DFT results

Crystal & System & Theory & TS bond length of the reacting C–H pair [angstrom] & TS bond length of the reacting H–Ru pair [angstrom] & TS bond length of the reacting C–Ru pair [angstrom] \\
\hline
Ru(0001) (clean surface) & reaction Rh(acac)3 → C15H20O6Rh* + H* (by C-H scission; Rh(acac)3 = tris(acetylacetonato)rhodium) at a full inhibitor layer of aniline (bound by aniline → C6H6N* + ½ H2; 1.9 per nm²), less one molecule per cell,, 1.57 nm² cell & r2SCAN+rVV10 & 1.43 & 1.72 & 2.28 \\